DFT results

Cs2PbTa2O7 [Imm2] by DFT-r2SCAN → bulk modulus 58 GPa
BiCsO₃ [#148] by DFT-HSE06 → calculated direct band gap 2.55 eV
beta-CN₂Sr by DFT-HSE06 → calculated band gap 4.4 eV
H₄I₂O₃Se [#1] by r2SCAN+D4 → net magnetization 0.0 μ_B/atom
HfIr₂Si [#225], spin-restricted by DFT-r2SCAN → mean atomic volume 15 Å³ per atom
Br₆InRbSr₂ [#31] by DFT-HSE06 → calculated band gap 4.3 eV
CuRbSe [#63] by DFT-HSE06 → calculated direct band gap 3.04 eV
FeLaO₄ [#141] by DFT-r2SCAN → ρ_calc 4.78 g/cm³, cohesive energy 5.61 eV atom⁻¹
B₂CoIrTm [#43] by DFT-PBE → bulk modulus 180 GPa
AlF₆Rb₃ [#225] by DFT-r2SCAN → mean atomic volume 17 Å³ per atom
NiO₃V [#2] by r2SCAN+U → ρ_calc 5.32 g/cm³
CsIF [R-3m] by r2SCAN+rVV10 → mean atomic volume 39 Å³ per atom